DFT results

WInO<sub>4</sub> [C2/m, #12]
functional: PBEsol
atomic volume: 11.9 A^3/atom

RuWB<sub>6</sub> [Imm2, #44], (001)-oriented surface
functional: r²SCAN
specific surface energy: 2.86 J/m^2

W<sub>12</sub>O<sub>32</sub>N [Amm2, #38]
functional: r²SCAN
magnetic moment: 0.00 μ_B/atom

Co<sub>4</sub>YLu [Immm, #71], (130)-oriented surface
functional: r²SCAN
work function φ: 3.50 eV

Y<sub>2</sub>O<sub>2</sub>(CO<sub>3</sub>) (yttrium dioxycarbonate) [Cmcm, #63]
functional: r²SCAN
compression modulus: 139 GPa

monoclinic barium carbonate
functional: HSE06
ion-clamped dielectric constant: 2.56
min. optical phonon freq. (Γ point): 64 cm^-1
maximum zone-center phonon frequency with LO-TO splitting: 1570 cm^-1

Fe<sub>2</sub>CsAs<sub>2</sub> [I4/mmm, #139]
functional: r²SCAN
compression modulus: 35 GPa

Sn<sub>2</sub>AsSe [R-3m, #166]
functional: PBEsol
calculated bandgap energy: 0.00 eV

SnHgBa [P6<sub>3</sub>/mmc, #194], (10-12)-oriented surface
functional: r²SCAN
specific surface energy: 0.59 J/m^2

K2NaAgAl4S8 [P21/c], temperature: 300
functional: Boltzmann equation in PET-MAD, on a structure that the potential relaxed and DFT didn't
coherence (tunnelling) conductivity normalised to total κ<sub>L</sub> at 300 K (BTE, MLIP force constants): 57.80 %
4ph share of the total scattering rate of heat-carrying phonons at 300 K (phonon BTE with an ML potential): 16.7 %
mean free path above which phonons carry half of the heat at 300 K (Boltzmann transport, machine-learned potential): 1.5 nm
lattice thermal conductivity κ<sub>a</sub> at 300 K (Boltzmann transport, ML potential): 0.81 W/(m K)
lattice thermal conductivity along the b axis at 300 K from the Boltzmann transport equation with a machine-learning potential: 0.75 W/(m K)
c-axis lattice thermal conductivity at 300 K from the Boltzmann transport equation with a machine-learned potential: 0.56 W/(m K)

(SF<sub>3</sub>)(BF<sub>4</sub>) (trifluorosulfonium tetrafluoroborate) [P3m1, #156]
functional: rev-vdW-DF2
magnetic moment: 0.00 μ_B/atom

Ga<sub>2</sub>TlKTe<sub>3</sub> [Cmcm, #63], temperature: 300
functional: Boltzmann equation in PET-MAD, on a structure that the potential relaxed and DFT didn't
average κ<sub>L</sub> at 300 K (MLIP, BTE): 0.51 W/(m K)
κ<sub>L</sub> along the highest-κ<sub>L</sub> direction (BTE, MLIP, 300 K): 0.53 W/(m K)
lowest principal lattice thermal conductivity (LTC) at 300 K from a phonon BTE calculation with a machine learning potential (MLP): 0.47 W/(m K)
anisotropy factor κ<sub>lat</sub>(max)/κ<sub>lat</sub>(min) at T = 300 K from the BTE with MLIP force constants: 1.14
Tr(κ<sub>L</sub>)/3 of the isotope-pure crystal at 300 K from the phonon Boltzmann equation with an ML interatomic potential: 0.51 W/(m K)
avg. phonon linewidth/frequency (300 K, BTE, ML potential): 3.70 %